Simulation summary

With DFT-PBE, we obtain for NaO (Immm) (-3.6% biaxial strain in the (010) plane, other dimensions held) an effective mass of electrons of 0.77 m0.
With DFT-PBEsol, we obtain for cubic perovskite AlBiO3 (Pm-3m) a calculated bandgap energy of 1.38 eV.